DFT results

otherwise bare InP(110), reaction AsHC(CH3)3* → AsH* + H* + CH2C(CH3)2(g) (β-hydride elimination; the group's β H atom goes to a surface P atom that is bonded to its site) at two bonded surface atoms (In-AsHC(CH3)3 and P-H), A = 1.47 nm² per surface cell
functional: r2SCAN+rVV10
ΔZPE‡: -0.24 eV
ZPE contribution to the reaction energy, taken to the separated products: -0.16 eV

wurtzite GaN in P63mc, Be on Ga's site next to a vacancy of N, net spin 0 μB at charge +2 and 1 μB at charge +1
functional: HSE06
remark: one charge is never the lowest (negative U)
E(2+/+) - E$_{VBM}$: 1.14 eV
E$_{CBM}$ - E(2+/+): 2.07 eV

sigma-9 (221)[1-10] symmetric tilt grain boundary in bcc Mo containing Ge, 0.89 nm² per solute atom
functional: RPBE
remark: the same calculation in r2SCAN missed its lab check
segregation energy at the most stable site, relative to a substitutional site in bulk Mo (negative = favorable segregation): -1.10 eV

reaction NiCp2* → Ni(Cp)* + (Cp)* on Al-terminated Ni2Al3(10-11)
functional: rev-vdW-DF2
remark: this method missed its lab check; DFT didn't follow the whole path; the saddle is mainly another motion than the bond's breaking
energy barrier for the surface reaction from the adsorbed initial state: 1.10 eV
transition-state level on the energy profile, with the gas-phase reactant as zero: -0.81 eV

orthorhombic nickel monosilicide in No. 62, pair of carbon atoms substituting for nickel in off-center positions, MnP structure type, 96-site cell, pair separation 5.11 Å (site separation 4.08 Å), no common host neighbour, each C with 4 Si and 1 Ni neighbours
functional: r2SCAN
off-centre shift Δr of C (max. of 2 unique values): 0.91 Å

reaction Ti(C2H5)CpCl2* → TiCpCl2* + C2H5* on Al-terminated γ-TiAl(110)
functional: harmonic transition-state theory on RPBE//rev-vdW-DF2
remark: may include the slab's own magnetism; the program warned about an electronic state
200 °C forward rate constant, log10(k/s⁻¹): 7.9
300 °C forward rate constant, log10(k/s⁻¹): 9.0
400 °C forward rate constant, log10(k/s⁻¹): 9.7
log10 of the backward rate constant in site⁻¹ s⁻¹ at 300 °C and unit coverages: -0.1

single Au adatom on graphene under 1.5% of biaxial tension
functional: PBEsol
remark: the same calculation in r2SCAN+rVV10 missed its lab check on barriers
surface migration energy by the hopping mechanism, easiest direction: 0.036 eV

ZnTe in F-43m, As on Zn's site, charge +1, no free-carrier scattering, 1e20 defects/cm³
functional: HSE06 (partly with r2SCAN force constants) + T-matrix and Boltzmann transport
remark: the same calculation in r2SCAN missed its lab check on dopants that give free carriers; the defect's scattering is probably a little low; from a small supercell, whose images affect the defect strongly
average phonon-defect relaxation rate 1/τ at 0.5 THz, force-constant change only: 0.91 ns⁻¹
average phonon-defect relaxation rate 1/τ at 1 THz, force-constant change only: 51 ns⁻¹
average phonon-defect relaxation rate 1/τ at 1.5 THz, force-constant change only: 63 ns⁻¹
average phonon-defect relaxation rate 1/τ at 2 THz, force-constant change only: 35 ns⁻¹